O vacancy near the interface of SiO<sub>2</sub> on Si<sub>0.75</sub>Ge<sub>0.25</sub>(001) at the in-plane lattice constant of Si, 2.0 Å into the amorphous SiO2 from interface 1, total charge 0, reaction: Si-Si + NH3 → Si-NH2 + H-Si | HISS (remark: one path at one site in one model; an end point may not be fully relaxed; the path dips below its end; not checked against measurements) | energy difference between final and initial states, E<sub>f</sub> − E<sub>i</sub> -0.23 eV